r²SCAN run on monoclinic hafnium oxide, uniaxial [001] strain of +3% finished: strain energy per atom = 7.186 meV atom⁻¹, longitudinal stress in uniaxial tension (+) or compression (−) = 7.480 GPa
vdW-DF-C09 run on ScGaAlN₃ (I4mm, no. 107), uniaxial [001] strain of +1.6% finished: strain energy per atom = 2.107 meV atom⁻¹, longitudinal stress in uniaxial tension (+) or compression (−) = 4.207 GPa
r²SCAN run on rock salt indium monoselenide (Fm-3m, no. 225), +1.5% equibiaxial strain in (001) (remark: doubtful: the k-mesh, or the interpolation on it, may be too coarse) finished: strain energy per atom = 2.751 meV atom⁻¹, average in-plane stress (tensile positive) = 0.753 GPa
rVV10 run on sulfur (S) (P3₂21, no. 154), shear strain of +1.2% between the [1-100] and [11-20] directions finished: strain energy per atom = 0.071 meV atom⁻¹, shear stress component = 0.081 GPa
WC run on SrSnF6 (P312), +1.8% shear strain between [11-20] and [1-100] finished: strain energy per atom = 0.087 meV atom⁻¹, shear stress component = 0.105 GPa
r²SCAN run on GaPOS3 (P1), +1.2% uniaxial strain along [001] finished: strain energy per atom = 0.311 meV atom⁻¹, longitudinal stress in uniaxial tension (+) or compression (−) = 0.397 GPa
GGA-PBEsol run on MgAgCl3 (R-3), +4.5% biaxial strain in the (0001) plane, other dimensions held finished: strain energy per atom = 9.108 meV atom⁻¹, average in-plane stress (tensile positive) = 2.884 GPa
SCAN+rVV10 run on niobium diphosphide (NbP₂) (C2/m, no. 12), +0.5% equibiaxial strain in (001) finished: strain energy per atom = 0.471 meV atom⁻¹, average in-plane stress (tensile positive) = 1.646 GPa
SevenNet-0 (machine-learned potential) run on In₃Al₂P₃Sb₂ (R3m, no. 160), shear strain of +0.75% between the [11-20] and [0001] directions finished: strain energy per atom = 0.075 meV atom⁻¹, shear stress component = 0.117 GPa
PET-OMat-S+D3(BJ) (machine-learned potential) run on rock-salt GaN (Fm-3m), -3% biaxial strain in the (111) plane, other dimensions held finished: strain energy per atom = 32.21 meV atom⁻¹, average in-plane stress (tensile positive) = -19.21 GPa
GGA-PBEsol run on cubic cadmium selenide (F-43m, no. 216), uniaxially strained by +3% along [111], zero transverse strain finished: strain energy per atom = 6.285 meV atom⁻¹, longitudinal stress in uniaxial tension (+) or compression (−) = 2.385 GPa
r²SCAN run on Sn₃Pb₅O₁₂ (P1, no. 1), +0.5% equibiaxial strain in (001) finished: strain energy per atom = 0.418 meV atom⁻¹, average in-plane stress (tensile positive) = 0.903 GPa